DFT results

According to optB88-vdW, antimony at the tellurium position (Sb_Te) (6-fold site) in Bi₂GeTe₄ [R3̄m, #166] (1 in 16) (remark: doubtful: it includes the strain energy of another functional's geometry) has an energy of substitution of 1.11 eV.
According to LDA, a substitutional tin atom (Sn_Ge) in diamond-cubic Ge (1 in 32) has an energy of substitution of 0.25 eV.
At the PBE+D3(BJ) level, Ge substituting for Ga in β-GaS [P63/mmc] (under -2.25% of biaxial strain in the (0001) plane, 1 in 16) shows an energy of substitution of 1.84 eV.
According to r²SCAN, Sc substituting for Y in YB2C2 [P4/mbm] (1 in 8) has an energy of substitution of 0.56 eV.